Computed values

compound, symmetry, case, functional, remark, result
W3S4Se2, -, sheet, r²SCAN, doubtful, valence band maximum below the vacuum level 5.9 eV
Sn3AgIn4Au2, No. 38, -, GGA-PBEsol, -, average nearest-neighbor distance around Ag (CN = 12) 3.238 Å
ordered Al0.5Ga0.5Sb, No. 115, -, HSE, doubtful: it includes the strain energy of another functional's geometry, "E_mix (ref. AlSb and GaSb, both F-43m) 1.474 meV/atom"
ordered HfS1.5Se0.5, No. 8, "two-dimensional structure, 1L nanosheet", r2SCAN+D3(BJ)+SOC, -, E_vac − E_CBM 5.1 eV
CdHgZnTe3, P3m1, -, Stillinger-Weber (force field), -, K0 46 GPa
Cs6TeSF2, No. 225, -, GGA-PBE, -, electron band mass 0.27 m_e
ordered Sn0.5Ge0.25Si0.25O2, No. 65, "neutral Sn monovacancy, 24-atom supercell", TASK, doubtful, M_tot per cell 4 Bohr magnetons
Ti2AlKO6 (1 1 0), No. 38, thickness t = 6.4 Å, HSE, -, calculated smallest direct gap 1.533 eV
HfTi2CN2, No. 71, "Bi-on-Ti substitution, 25% Bi substitution", r²SCAN, -, electronic DOS in a window of about ±0.4 eV centered on the Fermi energy 0.366 states/eV per atom
YCI, No. 12, "two-dimensional structure, number of layers: 2", PBE+D3(BJ), -, cleavage energy Ecl 0.3 J/m2
AlYPAs, No. 25, "Te-on-P substitution, 1 out of 8", r²SCAN, -, substitution energy 0.4 eV
ordered In0.5Ga0.5S0.5Se0.5, No. 160, "two-dimensional structure, number of layers: 2", r2SCAN+D4, doubtful, E_vac − E_CBM 4.4 eV